transition-state theory on ωB97M-V//r2SCAN+rVV10 predicts that H2O adsorbed on a full inhibitor layer of CF3COOH (bound by CF3COOH + OH* → C2O2F3* + H2O; 4.2 per nm²) on a-HfO2 with a surface OH coverage of 6.7 per nm² (1.19 nm² surface unit cell, gas-phase pressure of 10 Pa) (remark: r2SCAN+rVV10 missed its lab check on layers' densities and losses; one patch of a glass that a learned potential made) has a log10 of the equilibrium fractional coverage by the intact molecule, ignoring reactions (250 °C) of -0.6.

optB88-vdW//r2SCAN+rVV10 predicts that the reaction [C2H5O]* + Mo(CO)6 → [C2H5O]Mo(CO)5* + CO at a full inhibitor layer of ethanol (bound by EtOH → C2H5O* + ½ H2; 6.7 per nm²) on clean TiN(100) surface (1.78 nm² supercell) (remark: not checked against measurements; from a constrained structure, not a true saddle) has a transition-state energy (relative to the separated reactants) of 3.97 eV.

r2SCAN+rVV10 gives HfCl4 adsorbed on a full inhibitor layer of benzoic acid (bound by PhCOOH → C7H5O2* + ½ H2; 2.0 per nm²) on bare W(110) slab (1.48 nm² supercell) (remark: the inhibitors move aside, over an unknown barrier) a shortest distance from the molecule's Cl to the surface's W of 2.59 Å, a shortest distance from the molecule's Hf to an inhibitor's O of 2.07 Å, a height of the precursor's Hf above the undisturbed layer's top heavy atom of 2.3 Å and a net Bader charge of the adsorbed molecule of -0.08 e.